Simulation summary

1. orthorhombic SrPrCuSe3 (Pnma, orthorhombic): r2SCAN+rVV10 distance to the next valence band 0.00 eV
2. monoclinic SrTa2O6 (C2/m, monoclinic): r2SCAN distance to the next valence band 0.13 eV
3. monoclinic K2LaPrS4 (P2/m, monoclinic): r2SCAN+rVV10 distance to the next valence band 0.00 eV
4. orthorhombic Cs2AuBrF8 (Immm, orthorhombic): r2SCAN distance to the next valence band 0.45 eV
5. triclinic C5H11IN2OS (P-1, triclinic): r2SCAN+rVV10 distance to the next valence band 0.10 eV
6. monoclinic Sr5N2S2 (C2/m, monoclinic): r2SCAN+rVV10 distance to the next valence band 0.13 eV
7. monoclinic Li3TbY2S6 (C2/m, monoclinic): r2SCAN distance to the next valence band 0.08 eV
8. monoclinic Pa2N3H (C2/m, monoclinic): r2SCAN distance to the next valence band 0.49 eV
9. Sc2TiO5 (Cmcm): r2SCAN distance to the next valence band 0.30 eV
10. orthorhombic PdO2 (Pnnm, orthorhombic): r2SCAN distance to the next valence band 0.00 eV
11. monoclinic YSb3S6 (P21/m, monoclinic): r2SCAN+rVV10 distance to the next valence band 0.31 eV
12. C2O3F6 (P-1): r2SCAN+rVV10 distance to the next valence band 0.08 eV
13. monoclinic C4H16CaCl2N8O4 (P21/c, monoclinic): r2SCAN+rVV10 distance to the next valence band 0.00 eV
14. monoclinic Rb6Te2O9 (C2/c, monoclinic): r2SCAN distance to the next valence band 0.00 eV
15. tetragonal Cs2TiI2Br4 (I4/mmm, tetragonal): r2SCAN+rVV10 distance to the next valence band 0.00 eV
16. monoclinic Cd3O2Cl2 (P21/c, monoclinic): r2SCAN distance to the next valence band 0.00 eV
17. orthorhombic ordered Ba0.25Sr0.75S (Cmmm, orthorhombic): r2SCAN+rVV10 distance to the next valence band 0.00 eV
18. monoclinic Rb3(AsF6)Cl2 (C2/m, monoclinic): r2SCAN distance to the next valence band 0.06 eV
19. orthorhombic KSr3Br7 (Cmcm, orthorhombic): r2SCAN+rVV10 distance to the next valence band 0.00 eV
20. triclinic C13H15NO3 (P-1, triclinic): r2SCAN+rVV10 distance to the next valence band 0.04 eV
21. rhombohedral LiThNSe (R-3m, rhombohedral): r2SCAN distance to the next valence band 0.89 eV
22. orthorhombic NaBeB3O6 (Pna21, orthorhombic): r2SCAN distance to the next valence band 0.00 eV
23. monoclinic RbCu(SeO4)2 (C2/m, monoclinic): r2SCAN distance to the next valence band 0.24 eV
24. tetragonal Cs3GeF7 (P4/mbm, tetragonal): r2SCAN distance to the next valence band 0.00 eV
25. monoclinic TlGaS2: r2SCAN+rVV10 distance to the next valence band 0.58 eV
26. triclinic Mg4ZrN4 (P-1, triclinic): r2SCAN distance to the next valence band 0.17 eV
27. tetragonal Li2TlAsS4 (I-42m, tetragonal): r2SCAN distance to the next valence band 0.69 eV
28. orthorhombic CsYCdTe3 (Cmcm, orthorhombic): r2SCAN+rVV10 distance to the next valence band 0.05 eV
29. hexagonal Ba7Cl2F12 (P-6, hexagonal): r2SCAN distance to the next valence band 0.00 eV
30. triclinic SeF (P1, triclinic): r2SCAN+rVV10 distance to the next valence band 0.51 eV
31. monoclinic Mg4SiTe6 (Cc, monoclinic): r2SCAN+rVV10 distance to the next valence band 0.00 eV
32. trigonal ordered CdSe0.8S0.2 (P3m1, trigonal): r2SCAN+rVV10 distance to the next valence band 0.00 eV